OH-terminated α-cristobalite SiO2(101) with 4.9 OH nm⁻² as single silanols, reaction O-W(NtBu)2(NMe2)* + NH3 → O-W(NtBu)(NH2)(NHtBu)(NMe2)* (addition across a double bond; following O-H* + W(NtBu)2(NMe2)2 → O-W(NtBu)2(NMe2)* + HNMe2; the grafted W is bonded to one O of the surface), computational cell spanning 1.63 nm^2 / transition-state theory on HSE06-D3(BJ)//r2SCAN+rVV10 (remark: not checked against measurements) / log10 of the rate of crossing the barrier in s⁻¹ (from the gas at 1 Torr, per free site, 100 °C) -10.6 / log10 of the rate of crossing the barrier in s⁻¹ (from the gas at 1 Torr, per free site, 200 °C) -7.9 / log10 of the rate of crossing the barrier in s⁻¹ (from the gas at 1 Torr, per free site, 300 °C) -6.2 / log10 of the rate of crossing the barrier in s⁻¹ (from the gas at 1 Torr, per free site, 400 °C) -4.9